First-principles data

r²SCAN gives the (10-10) face of Zn3Ga2Se6 (space group R3, #146) a surface energy of 0.49 J/m².